With r2SCAN+rVV10, we obtain for the reaction O-H* + Sn(iPr)(NMe2)3 → O-Sn(iPr)(NMe2)2* + HNMe2 (first ligand exchange) on hydroxylated α-Al2O3(0001), with 15.3 bridging OH per nm² (1.37 nm² cell) (remark: the saddle may be that of another motion) a change in the cell's outward dipole (at the transition state, from the surface before the step) of 0.44 e Å, a Hirshfeld charge of the reacting H atom (at the transition state) of 0.09 e, a Hirshfeld charge of the reacting Sn atom (at the transition state) of 0.67 e and a Hirshfeld charge of the reacting N atom (at the transition state) of -0.06 e. With r2SCAN+rVV10, we obtain for the etch step F2(g) → 2 F (together on the site's own Sn), with the surface's Si-Sn parted, and Si-F formed, and Sn-F parted (the first reaction of F2 near the Sn-Si dimer bond of (*Si)2(*SiF)SnF; Sn in place of the reacting Si atom) on F-terminated Si(100)-(2×1) (one F per dimer atom) (1.18 nm² cell) a change in the cell's outward dipole (with the products adsorbed, from the surface before the step) of -0.14 e Å. Calculations on the etch step (*O)SiF3 + HF(g) + HF(g) → *OH + HF(g) + SiF4(g) (HF breaking the last Si-O back bond, with a second HF as the proton's relay; once the site has reacted with 2 HF) on α-cristobalite SiO2 (101) slab, NH2 coverage 4.9 nm⁻² (1.63 nm² cell) with r2SCAN+rVV10 (remark: the surface is metastable, as it has a lower form) yield a change in the cell's outward dipole (after the step, with any gaseous product gone, from the surface before the step) of 0.13 e Å. With r2SCAN+rVV10, we obtain for the etch step (*C)3Si• + Cl2(g) → (*C)3SiCl + Cl(g) (the dangling bond taking Cl from Cl2) on H-covered 4H-SiC(0001) with one adatom bound to each topmost Si (0.98 nm² cell) (remark: on the hexagonally stacked one of this polytype's two terraces) a change in the cell's outward dipole (after the step, with any gaseous product gone, from the surface before the step) of -0.08 e Å. Calculations on the etch step (*N)SiCl3 + Cl2(g) → *NCl + SiCl4(g) (Cl2 breaking the last Si-N back bond; once the site has reacted with 2 HCl) on (0001) surface of β-Si3N4 terminated by Cl (6.0 nm⁻²) and NH (6.0 nm⁻²) (1.50 nm² cell) with r2SCAN+rVV10 (remark: includes the strain of a crowded layer) yield a change in the cell's outward dipole (at the transition state, from the surface before the step) of -0.10 e Å and a change in the cell's outward dipole (after the step, with any gaseous product gone, from the surface before the step) of 0.13 e Å. Calculations on the etch step F2(g) → 2 F (together on a further Ge), with the surface's Ge-Ge parted (the first reaction of F2 near the Ge-Ge dimer bond of (*Ge)2(*GeH)GeF) on H-terminated Ge(100)-(2×1) (one H per dimer atom) (1.28 nm² cell) with r2SCAN+rVV10 yield a change in the cell's outward dipole (with the products adsorbed, from the surface before the step) of -0.37 e Å. With r2SCAN+rVV10, we obtain for the reaction OH* → O* + H* (decomposition of an adsorbed fragment; the group's H moves to a surface N atom that is three or more bonds from its site, and its O atom bonds to a surface Al atom that is two bonds from its site) at two bonded surface atoms (Al-OH and N-H) on otherwise adsorbate-free AlN(10-10) (1.23 nm² cell) a change in the cell's outward dipole (with the products adsorbed, from the surface before the step) of 0.03 e Å. Calculations on the reaction OH* + EtOH → OEt* + H2O (surface group's replacement) on hydroxylated m-HfO2(-111) slab carrying 2.3 terminal OH and 2.3 bridging OH groups per square nanometre (1.31 nm² cell) with r2SCAN+rVV10 yield a change in the cell's outward dipole (after the step, with any gaseous product gone, from the surface before the step) of 0.22 e Å. Calculations on the etch step *GaBr + HBr(g) → *GaBr-Br + H (on 1 As), where Br is shared with Ga (HBr splitting its H-Br bond; once the site has reacted with 1 HBr) on adsorbate-free In0.5Ga0.5As(110) (1.46 nm² cell) with r2SCAN+rVV10 (remark: the alloy is an ordered stand-in; the molecule first splits at other atoms; the saddle covers only a later part of the step) yield a change in the cell's outward dipole (at the transition state, from the surface before the step) of -0.04 e Å. Calculations on the etch step *GaBr2 + Br2(g) → *GaBr2-Br + Br (on 1 P), where Br is shared with Ga (Br2 splitting its Br-Br bond; once the site has reacted with 2 Br2) on adsorbate-free GaP(110) (1.25 nm² cell) with r2SCAN+rVV10 (remark: the molecule first splits at other atoms; the saddle covers only a later part of the step) yield a change in the cell's outward dipole (at the transition state, from the surface before the step) of 0.02 e Å. With r2SCAN+rVV10, we obtain for the etch step *OH + *OH → *O + H2O(g) (H2O forming from OH and a neighbouring OH; once the site has reacted with 2 HCl) on bare (001)-oriented monoclinic ZrO2 surface (1.07 nm² cell) (remark: the surface is metastable, as it has a lower form) a change in the cell's outward dipole (at the transition state, from the surface before the step) of 0.09 e Å, a highest occupied level of the slab (after the step, with any gaseous product gone, relative to vacuum) of -7.99 eV, a lowest unoccupied level of the slab (after the step, with any gaseous product gone, relative to vacuum) of -4.01 eV and a change in the cell's outward dipole (after the step, with any gaseous product gone, from the surface before the step) of -0.13 e Å.